DFT results

## dehydrated a-SiO2 surface carrying free OH groups (1.4 per nm²) alongside strained, exposed Si atoms, C atom (in CH3; bonded to 3 H, and to Si of the surface) of reacted InMe3 (split into C2H6In (on O) and CH3 (on Si)), at a coverage of 0.69/nm²
PBEsol ΔSCF on r2SCAN+rVV10 geometries results
remark: not checked against measurements; one small patch, and a learned potential made the glass; the surface is metastable, as it has a lower form; other products may be lower
C 1s BE shift relative to C coordinated to 3 H and one In in trimethylindium (TMI) vapor: 1.14 eV

## Si in place of one Rh atom in the top plane of the Rh(100) surface
r2SCAN+rVV10 on rescaled rev-vdW-DF2 geometries results
remark: the same calculation in rev-vdW-DF2 missed its lab check on pure metals
reaction energy ΔE for host + Si(s) → Si-substituted host + Rh(s): -1.91 eV
impurity segregation energy, E(this site) − E(same site type 3.7 Å deep): -0.72 eV

## gaseous Mo(NtBu)Me2, name: (tert-butylimido)dimethylmolybdenum
binary-encounter-Bethe (BEB) theory on Hartree-Fock orbitals with an ωB97M-V threshold results
remark: not checked against measurements; Hartree-Fock's electronic state may differ from DFT's
kiz (Maxwellian, Te = 2 eV): 6.5e-16 m³/s
kiz (Maxwellian, Te = 3 eV): 4.8e-15 m³/s
kiz (Maxwellian, Te = 5 eV): 3e-14 m³/s
kiz (Maxwellian, Te = 10 eV): 1.6e-13 m³/s

## amorphous HfO2 surface with an OH density of 6.7 nm⁻², reaction O-H* + MoO2Br2 → O-MoO2Br* + HBr, 1.19 nm² periodic slab, gas held at 10 Pa
transition-state theory on HSE06-D3(BJ)//r2SCAN+rVV10 results
remark: r2SCAN+rVV10 missed its lab check on sticking probabilities; one patch of a glass that a learned potential made; with estimated vibrations
Arrhenius activation energy Ea with the adsorbed state as initial state, T = 250 °C: 0.74 eV
log k (base 10, k in s⁻¹) for the surface reaction from the adsorbed state at 250 °C: 5.9
log10 kr (reverse reaction, kr in s⁻¹) at 250 °C: 9.3
log10 of the reaction probability per impingement at T = 250 °C: 0.0

## W5Si3 (I4/mcm), interstitial W, having pushed one Si off its site
PBEsol + dilute-defect thermodynamics results
remark: not checked against measurements; may not be converged with the cell's size
E_f,eff (low T, stoichiometric composition): 5.43 eV

## isolated Fe⁰–Ta⁰ atom pair, lowest electronic state found, head-on collision, vs. center-of-mass energy
scalar-relativistic ωB97M-V results
remark: not checked against measurements
turning-point distance for a collision energy of 300 eV: 0.837 angstrom
turning-point distance for a collision energy of 1000 eV: 0.635 angstrom
turning-point distance for a collision energy of 3000 eV: 0.4606 angstrom

## amorphous Ga-Zn oxide (Ga:Zn = 1:1), O atom (neighbours Ga at 1.85 Å (which has 4 O), Ga at 1.87 Å (3 O), Ga at 2.00 Å (5 O); 2.74 Å from the defect) at an O vacancy (charge +1; the missing O was bonded to 3 Ga; nearest metals Ga at 1.6 Å, Ga at 1.9 Å, Ga at 2.7 Å, Zn at 3.2 Å and Zn at 3.2 Å)
HSE06 on r2SCAN geometries results
remark: not checked against measurements; a learned potential made the glass; this form is never the stable one in HSE06
isotropic component of the ¹⁷O hyperfine tensor: -57.2 MHz
¹⁷O hyperfine principal value (smallest in magnitude): -40.2 MHz
¹⁷O hyperfine tensor eigenvalue of second-largest magnitude: -40.7 MHz
principal ¹⁷O hyperfine coupling constant of largest magnitude: -90.8 MHz

## Mg-substituted wurtzite BeO (16.7% cation-site substitution), zero external stress, random alloy modelled by one Be40Mg8O48 SQS
r2SCAN+rVV10 results
Q_Bader(Be), mean: 1.76 e
Q_Bader(Mg), mean: 1.73 e
Q_Bader(O), mean: -1.75 e

## 2H-WS2 (P63/mmc), Gd on W's site
r2SCAN+rVV10 results
remark: the spin is unsure
number of unpaired electrons outside 4f shells in charge state -2: 1
number of unpaired electrons outside 4f shells in charge state -3: 0.0

## InP (F-43m), tensile axis [111], superimposed isotropic tension held at 2 GPa, remaining stresses relaxed, with the hydrostatically expanded crystal as the stress and strain reference
r2SCAN meta-GGA results
tensile Cauchy stress σ at a strain of 15%: 10.1 GPa
tensile Cauchy stress σ at a strain of 16.2%: 9.93 GPa
tensile Cauchy stress σ at a strain of 17.5%: 9.48 GPa

## lone yttrium (Y) atom on free-standing monolayer h-BN with a six-atom vacancy cluster forming one ring, adsorbed state, 66-atom supercell of the sheet
HSE06+rVV10 on r2SCAN+rVV10 geometries results
HOMO energy relative to the vacuum level on the atom's side: -5.82 eV
lowest unoccupied level relative to vacuum on the atom side: -3.31 eV

## amorphous In-Ga-Zn oxide (In:Ga:Zn = 1:3:2), O atom (bonded to 2 Ga and 1 Zn; 3.60 Å from the defect) at an O vacancy (charge +2; the missing O was bonded to 2 In and 1 Zn; nearest metals In at 2.2 Å, In at 2.5 Å, Zn at 2.7 Å, Ga at 3.4 Å and Ga at 3.5 Å)
r2SCAN meta-GGA results
remark: not checked against measurements; a learned potential made the glass; includes a lasting rearrangement of the glass; without the cell's charged background, about 0.2 eV higher per unit of positive charge; with the core hole its sign may differ
O 1s binding energy shift in the initial-state approximation, relative to the O mean in the pristine film: 0.27 eV
ΔEB(O 1s, initial state) with respect to the same site in the defect-free cell: -0.09 eV

## the gas-phase protolysis MoO2Cl2 + (CH3)2NNH2 → MoO2(CH3N(CH3)NH)Cl + HCl
ωB97M-V//ωB97X-D3(BJ) results
remark: this method missed its lab check on activation energies
activation enthalpy ΔH‡ at 298 K for the singlet pathway from isolated reactants: 10.0 kJ mol⁻¹

## wurtzite AlN (P63mc), Si_N
r2SCAN with HSE06 band edges + a polaron self-interaction correction results
remark: may be too deep; the host's gap may be too narrow; this method missed its lab check
(0/−) defect level above the top of the valence band: 3.06 eV
(0/−) defect level below the bottom of the conduction band: 2.54 eV

## diamond cubic Si (Fd-3m), vanadium (V, which isn't a vacancy) on Si's site, net spin 1 μB at charge 0 and 2 μB at charge -1
HSE06 + one-dimensional multiphonon theory results
remark: the spin is unsure; other routes probably dominate; such values missed their lab check badly, and real capture can be far faster
hole trapping cross-section at room temperature, direct multiphonon mechanism, trap charge -1 before capture: 4.5e-21 cm²
hole trapping cross-section at 150 K, direct multiphonon mechanism, trap charge -1 before capture: 2.1e-21 cm²
hole trapping cross-section at 450 K, direct multiphonon mechanism, trap charge -1 before capture: 8.6e-21 cm²
hole capture coefficient Cp at room temperature by direct multiphonon capture, initial charge state -1: 7e-14 cm³/s
Ea of the hole-capture cross-section σp(T) around 300 K (initial charge state q = -1): 0.04 eV

## substitutional bromine impurity on a host site 2.3 Å below the stepped (10-15) face of ruthenium
r2SCAN+rVV10 on rescaled rev-vdW-DF2 geometries results
remark: the same calculation in rev-vdW-DF2 missed its lab check on pure metals; metastable, as the impurity lies over 1 eV lower away from the site
energy to replace one ruthenium atom with bromine, referred to gaseous HBr less half a molecule of H2 and to solid ruthenium: 4.22 eV
impurity segregation energy, E(this site) − E(same site type 3.9 Å deep): -0.26 eV

## the gas-phase reaction SiF(OMe)3 → SiF(OMe)2 + OMe
PBE0-D3(BJ) results
Si-O bond distance to the departing ligand in the reactant complex: 1.613 angstrom
Wiberg-Mayer bond order to the leaving group (total): 0.79
relaxed force constant of the breaking bond: 526 N/m
QTAIM charge of the leaving ligand in the reactant: -0.81 e
electronic dissociation energy to unrelaxed fragments: 515 kJ mol⁻¹

## gaseous MoMe(CO)3⁻, singlet, anion of: tricarbonyl(methyl)molybdenum
ωB97X-D3(BJ) results
ZPE: 1.589 eV

## TiCl4 + (CH3)3CNH2 → Ti((CH3)3CNH)Cl3 + HCl (protonolysis, gas phase)
ωB97M-V//ωB97X-D3(BJ) results
remark: this method missed its lab check on activation energies
activation enthalpy ΔH‡ at 298 K for the singlet pathway from isolated reactants: 53.8 kJ mol⁻¹

## gaseous N2F2, name: difluorodiazene
binary-encounter-Bethe (BEB) theory on Hartree-Fock orbitals with an ωB97M-V threshold results
remark: not checked against measurements
total electron-impact ionization cross section at 15 eV: 0.0832 Å²
total electron-impact ionization cross section at 20 eV: 0.556 Å²
total electron-impact ionization cross section at 30 eV: 1.91 Å²
total electron-impact ionization cross section at 50 eV: 3.60 Å²
total electron-impact ionization cross section at 70 eV: 4.37 Å²
total electron-impact ionization cross section at 100 eV: 4.75 Å²

## gas-phase DEA pathway from ZrF(NH2) to the fragment anion NH2⁻ and its neutral counterpart ZrF
ωB97M-V//ωB97X-D3(BJ) results
remark: not checked against measurements; a ground state's spin is unsure
thermodynamic threshold energy at 0 K: 3.52 eV

## hexagonal GaN, C_N, under the most favourable growth conditions for the dopant, Δμ_C = 0 eV and Δμ_N = -1.3 eV relative to the elemental phases
r2SCAN with HSE06 band edges results
remark: not checked against measurements
defect formation energy ΔHD,q (q = 0, EF = EV): 2.57 eV
defect formation energy ΔHD,q (q = -1, EF = EV): 3.55 eV
defect formation energy at mid-gap: 1.95 eV

## bare α-Al2O3(0001), F atom (bonded to Al of the surface; 2.3 Å above the adsorbate-free surface's top heavy atom) of reacted WF6 (split into F4W (on Al and O) and 2 × F (on Al)), coverage 0.73 per nm²
r2SCAN on r2SCAN+rVV10 geometries results
remark: other products may be lower
atoms-in-molecules (AIM) charge on F in the ground state: -0.85 e
net Bader charge of the core-ionized fluorine atom, core-hole charge included: 0.01 e
adsorbate's uptake of Bader electrons in response to core ionisation (overstates the charge transfer): 0.15

## Hf0.5Zr0.5O2:Ba (Pca2₁, 3.12% cation-site substitution, 1.56% of O sites vacant for charge balance), (001) epitaxial film, +3% biaxial strain, alloy modeled by one Zr16Hf15BaO63 SQS
r2SCAN+rVV10 results
density: 7.754 g/cm3
effective polar optical phonon frequency: 262 1/cm